DFT results

rhombohedral GaZnNiLa (R3m) by r²SCAN → E_f -0.46 eV per atom
Ti4AgAl5 (P4/mmm) by r²SCAN → E_f -0.38 eV per atom
cubic Ir₆Hf₂C (Fm-3m) by MACE-MPA-0 (machine-learned potential) → E_f -0.66 eV per atom
monoclinic PbNb₁₀Si (C2/m) by HSE → E_f -0.10 eV per atom
hexagonal Au₃Si (P6₃/mmc) by HSE → E_f 0.20 eV per atom
tetragonal LiNiYSi₂ (I-4m2) by MACE-MPA-0 (machine-learned potential) → E_f -0.67 eV per atom
orthorhombic Pd₄ZnSr (Cmmm) by vdW-DF2 → E_f -0.64 eV per atom
PdCuIn4 (I422) by SCAN+rVV10 → E_f -0.24 eV per atom